Simulation summary

Si(110) with a single fluorine atom chemisorbed on each first-layer silicon atom, etch step (*Si)SiF3 + H2O(g) → *SiH + SiF3(OH)(g) (H2O breaking the last Si-Si back bond; once the site has reacted with 2 F2), lateral cell size: 1.25 nm² by transition-state theory on HSE06-D3(BJ)//r2SCAN+rVV10 (remark: r2SCAN+rVV10 missed its lab check on barriers) => log10 reaction rate (s⁻¹ per free site, from gas, 1 Torr, 25 °C) -11.5, log10 reaction rate (s⁻¹ per free site, from gas, 1 Torr, 250 °C) -6.2, log10 reaction rate (s⁻¹ per free site, from gas, 1 Torr, 600 °C) -3.2, log₁₀ of the surface reaction rate constant k (s⁻¹) from the adsorbed state at 25 °C -5.6, log₁₀ of the surface reaction rate constant k (s⁻¹) from the adsorbed state at 250 °C 0.7
OH-functionalized amorphous SiO₂ at 4.1 OH/nm², etch step (*O)3SiF + PF5(g) → (*O)2SiF2 + *OPF4 (PF5 breaking the Si-O back bond), Si site with initial bond lengths Si-F 1.58 Å and Si-O 1.60, 1.61, 1.63 Å, breaking the 1.60 Å bond, 1.45 nm² cell by transition-state theory on HSE06-D3(BJ)//r2SCAN+rVV10 with a ωB97M-V cluster correction (remark: r2SCAN+rVV10 missed its lab check on barriers; one patch of a glass that a learned potential made; one site of one small amorphous model; the reference surface relaxed to a lower form; the surface is metastable, as it has a lower form) => log10 reaction rate (s⁻¹ per free site, from gas, 1 Torr, 25 °C) -15.3, log10 reaction rate (s⁻¹ per free site, from gas, 1 Torr, 250 °C) -8.9, log10 reaction rate (s⁻¹ per free site, from gas, 1 Torr, 600 °C) -5.3, log₁₀ of the surface reaction rate constant k (s⁻¹) from the adsorbed state at 25 °C -11.1, log₁₀ of the surface reaction rate constant k (s⁻¹) from the adsorbed state at 250 °C -1.9, log₁₀ of the surface reaction rate constant k (s⁻¹) from the adsorbed state at 600 °C 3.0
otherwise Cl-covered Ge(001)-2×1, reaction H2O(g) → OH* + H* (dissociative adsorption) at the two atoms of one dimer (bare Ge and bare Ge), 2.56 nm² cell by transition-state theory on HSE06-D3(BJ)//r2SCAN+rVV10 with a ωB97M-V cluster correction (remark: r2SCAN+rVV10 missed its lab check on barriers) => base-10 logarithm of the per-site rate (s⁻¹, per free site) of barrier crossing from the gas at 1 Torr and 300 °C 0.6, base-10 logarithm of the per-site rate (s⁻¹, per free site) of barrier crossing from the gas at 1 Torr and 400 °C 0.8, base-10 logarithm of the per-site rate (s⁻¹, per free site) of barrier crossing from the gas at 1 Torr and 500 °C 1.0, log10 k (s⁻¹) for barrier crossing from the adsorbed state, 300 °C 1.6, log10 k (s⁻¹) for barrier crossing from the adsorbed state, 400 °C 3.3, log10 k (s⁻¹) for barrier crossing from the adsorbed state, 500 °C 4.5
β-Si₃N₄(0001) (OH: 6.0/nm², NH: 6.0/nm²), reaction O-H* + WF6 → O-WF5* + HF (first ligand exchange), computational cell spanning 1.50 nm^2 by transition-state theory on r2SCAN+rVV10 (remark: this method missed its lab check on barriers; a lower path may exist) => log10 reaction rate (s⁻¹ per free site, from the gas, 1 Torr, 100 °C) -5.1, log10 reaction rate (s⁻¹ per free site, from the gas, 1 Torr, 200 °C) -3.9, log10 reaction rate (s⁻¹ per free site, from the gas, 1 Torr, 300 °C) -3.1, log10 reaction rate (s⁻¹ per free site, from the gas, 1 Torr, 400 °C) -2.5